rev-vdW-DF2 predicts that the reaction Mo(cyclo[CCHCHCHCHCH])(C6H6)* → Mo(C6H6)* + cyclo[CCHCHCHCHCH]* on Si-terminated tetragonal MoSi2(112) (remark: this method puts whole depositions too far uphill) has a reaction energy (each species adsorbed separately) of -1.55 eV. r2SCAN on r2SCAN+rVV10 geometries predicts that the reaction Si-CH3 + CH3OH → Si-OCH3 + CH4 of one molecule with one Si-CH3 bond in carbon-doped oxide (SiCOH) with two CH3 for every three Si (amorphous Si27C18O45H54 model) (site-averaged over 3 representative bonds) (remark: the same calculation in r2SCAN+rVV10 missed its lab check on reaction energies; the glass is a bond-switching model) has a reaction energy (from the free gas and the empty glass, with the by-product removed to the gas, negative if favourable) of -1.20 eV. optB88-vdW//r2SCAN+rVV10 gives the reaction [C5H13O2Si]* + Ru(tmm)(CO)3 → [C5H13O2Si]Ru(tmm)(CO)2* + CO (Ru(tmm)(CO)3 = tricarbonyl(trimethylenemethane)ruthenium) at a full inhibitor layer of trimethoxy(propyl)silane (bound by Si(nPr)(OMe)3 + H* → SiC5H13O2* + CH4O; 1.6 per nm²), less one molecule per cell, on amorphous Ta2O5 with 4.7 OH per nm² (1.27 nm² cell) (remark: not checked against measurements; one patch of a glass that a learned potential made; the slab has a lower form) a reaction energy (from the separated reactants to the adsorbed products) of 0.53 eV and a reaction energy (from the separated reactants to the separated products) of 0.91 eV. PBE0-D3(BJ) on r2SCAN+rVV10 geometries gives the reaction Si-O + H2O → Si-OH + H-O of one molecule with one Si-O bond in glassy phosphosilicate network of composition Si32P4O74 with 0.125 P atoms per Si (lowest among the bonds of this kind examined) (remark: the same calculation in r2SCAN+rVV10 missed its lab check on reaction energies; the glass is a bond-switching model) a reaction energy (from the free gas and the empty glass, negative if favourable) of -0.82 eV. r2SCAN+rVV10//rev-vdW-DF2 gives *MoOF4 + *Zn → *MoOF3 + *ZnF on Mo(110) (remark: this method puts whole depositions too far uphill) a reaction energy (each species adsorbed separately) of -0.19 eV. r2SCAN+rVV10 gives the reaction [CH2O]* + Mo(NtBu)2(NMe2)2 → NMe2* + [CH2O]Mo(NtBu)2(NMe2)* (Mo(NtBu)2(NMe2)2 = bis(tert-butylimido)bis(dimethylamido)molybdenum) at a full inhibitor layer of trimethoxy(propyl)silane (bound by Si(nPr)(OMe)3 → SiC5H13O2* + CH2O* + ½ H2; 2.0 per nm²) on pristine W(110) (in-plane cell area 1.48 nm²) (remark: not checked against measurements) a reaction energy (from the separated reactants to the adsorbed products) of 1.04 eV. PBE0-D3(BJ) on r2SCAN+rVV10 geometries gives the reaction Hf-O + CH3OH → Hf-OCH3 + H-O of one molecule with one Hf-O bond in HfO2 in the amorphous state (site-averaged over 3 representative bonds) (remark: the same calculation in r2SCAN+rVV10 missed its lab check on reaction energies; a learned potential made the glass; the search is unsure in glasses with a metal; many such bonds gave no path; at some sites the attacked bond doesn't fully break) a reaction energy (from the free gas and the empty glass, negative if favourable) of 3.04 eV. rev-vdW-DF2 predicts that the Al(C2H5)3Cl + ScCl2 → Al(C2H5)2Cl + Sc(C2H5)Cl2 reaction with all species adsorbed on Al/Sc-terminated Al3Sc(111) (remark: this method puts whole depositions too far uphill) has a reaction energy (each species adsorbed separately) of -0.80 eV. optB88-vdW//rev-vdW-DF2 predicts that surface decomposition of CH2NH2* to CH2NH* + H* on the Si termination of NbSi2(10-12) (remark: not checked against measurements) has a reaction energy (each species adsorbed separately) of -0.05 eV. rev-vdW-DF2//r2SCAN+rVV10 gives the reaction NMe3 → C3H9N* (in which the surface's N-Si bond parts; NMe3 = trimethylamine) on amorphous Si3N4 with 4.3 NH2 and 4.3 NH per nm² (1.16 nm² cell) (remark: not checked against measurements; its edge-sharing tetrahedra may be unusually reactive; one patch of a glass that a learned potential made; other bonds change too; the slab has a lower form) a reaction energy (from the separated reactants to the adsorbed products) of -0.44 eV. r2SCAN+rVV10 predicts that the reaction B-O + NH3 → B-NH2 + H-O of one molecule with one B-O bond in BPSG with an atomic ratio B:P:Si = 3:2:14 (modeled as Si28B6P4O75) (site-averaged over 3 representative bonds) (remark: this method missed its lab check on reaction energies; the glass is a bond-switching model) has a reaction energy (from the free gas and the empty glass, negative if favourable) of 0.10 eV. HSE06-D3(BJ)//r2SCAN+rVV10 predicts that the reaction [C2H3O2]* + CoCp2 → C5H5* + [C2H3O2]Co(C5H5) (CoCp2 = bis(cyclopentadienyl)cobalt) at a full inhibitor layer of acetic acid (bound by AcOH + OH* → C2H3O2* + H2O; 3.4 per nm²), less one molecule per cell, on non-crystalline SiO2 with 4.1 surface OH groups per square nanometer (in-plane cell area 1.45 nm²) (remark: not checked against measurements; one patch of a glass that a learned potential made; the slab has a lower form) has a reaction energy (from the separated reactants to the separated products) of 1.34 eV.